DFT results

| Formula | Space group | Method | Magnetic moment [μB/atom] |
|---|---|---|---|
| beta-iron(II) sulfate | - | r2SCAN+U | 0.0 |
| Sr2Co3 | P-3m1 | r2SCAN+rVV10 | 0.0 |
| Ag2CrO2(PO4) | #12 | r2SCAN meta-GGA | 0.0 |
| La11V4O26 | #2 | r2SCAN+U | 0.0 |
| Ca2FeRhO6 | P-1 | r2SCAN meta-GGA | 0.2 |
| BaNi2(AsO4)2 | #148 | r2SCAN+U | 0.0 |
| Fe2Co3Ni2 | #12 | r2SCAN meta-GGA | 1.8 |
| La16Ni8O33 | #82 | r2SCAN meta-GGA | 0.0 |
| CrSnO4 | #14 | r2SCAN meta-GGA | 0.3 |
| hexagonal silver nickelate | #194 | r2SCAN+U | 0.2 |
| Bi5Fe2O12 | C2/m | r2SCAN meta-GGA | 0.0 |
| Fe2VSe4 | #12 | r2SCAN meta-GGA | 0.0 |
| Ba5V5O14 | P-3m1 | r2SCAN meta-GGA | 0.0 |
| La2RuC | #71 | r2SCAN+rVV10 | 0.0 |
| SrV6O11 | #63 | r2SCAN+U | 0.3 |
| Li15Ta16O48 | #146 | r2SCAN meta-GGA | 0.0 |
| Eu2TeBr2 | #166 | r2SCAN+rVV10 | 2.8 |
| CrFe2Rh | #139 | r2SCAN meta-GGA | 0.7 |
| Sr3CaFe4O12 | #38 | r2SCAN meta-GGA | 0.8 |
| copper(II) hexafluoroarsenate (Cu(AsF6)2) | #2 | r2SCAN+rVV10 | 0.0 |
| CrRh2Se4 | #12 | r2SCAN meta-GGA | 0.0 |
| CoMn2O6 | #162 | r2SCAN+U+rVV10 | 0.8 |
| tapiolite iron(II) tantalate | - | r2SCAN+U | 0.0 |
| Ba4YCo3O12 | C2/m | r2SCAN meta-GGA | 0.2 |